DFT results

formula, symmetry, system, method, remark, result
Al2TiBa3O9, P-3m1, on the lattice of Sr3TiAl2O9, r2SCAN, -, DOS near EF (about ±0.4 eV) 0.667 states/eV per atom
YScSi, I4/mmm, -, PBEsol, "doubtful: the average over energy may be far from the value at the Fermi level itself, and can even change the other way", DOS near EF (about ±0.2 eV) 1.306 states/eV per atom